First-principles data

We ran HSE06 on a (10-10)-oriented surface of TiCu$_3$Al$_2$ in P6$_3$/mmc (3.5 Å thick film) and found that its calculated band gap is 0.00 eV.
We ran GW (G₀W₀@r2SCAN) on a neutral S vacancy in AgAuS in P21/m (36-atom cell) and found that its calculated widest gap near the Fermi level is 1.001 eV and its calculated gap between filled and empty levels is 1.001 eV.
When substitutional Ge on the Al site (GeAl) in Ti$_2$Rh$_2$CoCuAl$_2$ in P-4m2 (site fraction 1/8) is calculated with PBEsol, the density of states within about 0.4 eV of the Fermi level is 0.624 states/eV per atom, the spin polarisation near the Fermi level is 14.27 %, the net spin moment of the cell is 5.154 μB and the largest spin moment on one atom is 1.049 μB.
We ran SevenNet-0 (machine-learned potential) on substitutional Ru on the Co site (RuCo) in Co$_2$FeSi in Fm-3m (site fraction 1/16) and found that its substitution energy is 0.17 eV.
We ran PBEsol on ordered Cs$_{0.5}$K$_{0.5}$CdSb in P-3m1 (remark: without LO-TO splitting) and found that its highest zone-center phonon frequency is 165 cm⁻¹.
We ran MS-B86bl on substitutional C on the B site (CB) in hafnium dodecaboride (HfB$_{12}$) in Fm-3m (8.33% C-doped) and found that its density of states within about 0.4 eV of the Fermi level is 0.113 states/eV per atom.
We ran PBEsol on a (100)-oriented surface of CoGa$_2$ in I4/mmm (5.9 Å thick film) and found that its density of states within about 0.2 eV of the Fermi level is 0.649 states/eV per atom.
When BaPt2CuAu2 in Cccm is calculated with r²SCAN, the bulk modulus is 116 GPa.
We ran r²SCAN on ordered ScCu$_2$Ga$_{1.5}$Al$_{0.5}$ in P-4m2 and found that its lattice constant a is 3.899 Å and its lattice constant c is 10.31 Å.
We ran r2SCAN+D3(BJ) on TaGeTe$_4$ in Cmc2$_1$ and found that its volume is 28.1 Å³ per atom.
We ran TM on the (001) surface of CuAl6 in I4/mmm (13.4 Å film) (remark: doubtful) and found that its work function is 4.34 eV.
We ran rVV10 on a nanosheet of At$_2$Br in C2 (3-layer) and found that its ionization potential is 5.95 eV.
We ran r2SCAN+D3(BJ) on a neutral O interstitial (O$_{i}$) in ordered In$_{0.5}$Ga$_{0.5}$S$_{0.5}$Se$_{0.5}$ in C2/m (24 atoms per supercell, pure elements as reference) and found that its formation energy is -1.14 eV.
We ran MS2 on Sn$_{12}$Ge$_{29}$As in Cm and found that its density of states within about 0.4 eV of the Fermi level is 0.130 states/eV per atom.
When substitutional Sc on the Hf site (ScHf) (next to 2 S, 1 Se and 3 Te) in Hf$_3$S$_2$SeTe$_3$ in Cm (site fraction 1/9) is calculated with r2SCAN+D3(BJ), the density of states within about 0.4 eV of the Fermi level is 0.153 states/eV per atom.
When a (100)-oriented surface of Y$_2$Sb in P4/nmm (8.8 Å thick film) is calculated with PBEsol, the calculated band gap is 0.00 eV.